DFT results

When Pca2_1 ZrO2:Ca with 3.12% Ca on the cation sublattice and 1.56% compensating plus 3.12% uncompensated V_O on the O sublattice (0 GPa, Zr31CaO61 quasirandom supercell, single configuration) is calculated with HSE06 (remark: not checked against measurements), the lattice constant a is 5.267 Å, the lattice constant b is 5.059 Å and the lattice constant c is 5.090 Å.
When wurtzite-type AlN with La substituting 8.33% of the cations in c-axis-oriented columns (Al44La4N48 cell at its equilibrium lattice parameters) is calculated with r2SCAN+rVV10 (remark: not checked against measurements), the lattice constant a is 3.168 Å and the lattice constant c is 5.101 Å.